Simulation summary

An O atom (bonded to 3 Ga and 1 Zn; 3.90 Å from the defect) at interstitial H (charge -1; as H on metal; nearest metals Zn at 1.7 Å, In at 2.1 Å, Zn at 2.9 Å, Ga at 3.0 Å and In at 3.2 Å) in amorphous InGaZnO₄ (a-InGaZnO₄) was studied in LAK on r2SCAN geometries (remark: such values missed their lab check; a learned potential made the glass; usually not the lowest form at this charge; includes a lasting rearrangement of the glass), where its electric quadrupole coupling constant C_Q of the O-17 nucleus equals -1.99 MHz.
An O atom (bonded to 1 In, 1 Ga and 2 Zn at 1.86 to 2.16 Å) in In-Ga-Zn oxide (amorphous, 2:2:1 metal atomic ratio) (defect-free, quenched sample 8) was studied in LAK on r2SCAN geometries (remark: such values missed their lab check; a learned potential made the glass), where its electric quadrupole coupling constant C_Q of the O-17 nucleus equals 2.65 MHz.
An O atom (bonded to 2 Ga and 1 Zn at 1.85 to 1.94 Å) (the lower in coupling of 2 such) in amorphous In-Ga-Zn oxide (In:Ga:Zn = 1:3:2) (defect-free, quenched sample 1) was studied in r2SCAN with semicore states (remark: such values missed their lab check; a learned potential made the glass), where its electric quadrupole coupling constant C_Q of the O-17 nucleus equals 5.51 MHz.
An O atom (bonded to 3 In; 3.86 Å from the defect) at an O vacancy holding one H (charge +1; as H on metal; the missing O was bonded to 3 In and 1 Zn; nearest metals In at 2.1 Å, In at 2.2 Å, Zn at 2.4 Å, In at 2.8 Å and In at 3.4 Å) in In-Ga-Zn oxide (amorphous, 10:1:1 metal atomic ratio) was studied in r2SCAN (remark: such values missed their lab check; a learned potential made the glass; the sign means little, as η is near 1), where its electric quadrupole coupling constant C_Q of the O-17 nucleus equals -4.53 MHz and its η (EFG) equals 0.97.
Within r2SCAN, an O atom (bonded to 1 In and 3 Zn; 3.02 Å from the defect) at interstitial H (charge -1; as a hydroxyl; nearest metals Zn at 2.5 Å, In at 2.6 Å, Zn at 2.6 Å, Zn at 2.9 Å and Zn at 3.0 Å) in amorphous In-Ga-Zn oxide (In:Ga:Zn = 1:1:2) (remark: such values missed their lab check; a learned potential made the glass; it may ionize in a larger cell; metals trap two of the electrons, and in HSE06 such forms are almost never as stable as charge +1; includes a lasting rearrangement of the glass) is found to have an electric quadrupole coupling constant C_Q of the O-17 nucleus of -5.03 MHz and a η (EFG) of 0.54.
An O atom (bonded to 2 In and 2 Ga; to 3 In and 1 Ga without the defect; 2.39 Å from the defect) at interstitial H (charge -1; as H on metal; nearest metals In at 1.7 Å, Ga at 2.3 Å, In at 3.0 Å, Ga at 3.2 Å and Ga at 3.2 Å) in In-Ga-O in the amorphous phase (In:Ga at. ratio 3:1) was studied in r2SCAN (remark: such values missed their lab check; a learned potential made the glass; the structure isn't a minimum in HSE06; usually not the lowest form at this charge; includes a lasting rearrangement of the glass), where its electric quadrupole coupling constant C_Q of the O-17 nucleus equals -1.99 MHz and its η (EFG) equals 0.55.
Within LAK on r2SCAN geometries, an O atom (bonded to 2 In and 1 Ga at 1.82 to 2.16 Å) in In-Ga-Zn oxide (amorphous, 3:1:2 metal atomic ratio) (defect-free, quenched sample 1) (remark: such values missed their lab check; a learned potential made the glass) is found to have an electric quadrupole coupling constant C_Q of the O-17 nucleus of 4.00 MHz.